{"formula": "NaCl-type CeN", "xc": "PBE", "calculated band gap [eV]": 0.00, "experiment": "band gap = 0 eV (a metal, no gap)"}
{"formula": "orthorhombic Ga1 S9 Sb1 Tb4", "sg": "Aea2", "case": "at the r2SCAN geometry", "xc": "DD-r2SCANH", "remark": "4f levels left out", "calculated least direct gap [eV]": 3.43, "experiment": "band gap = 2.44 eV (orthorhombic)"}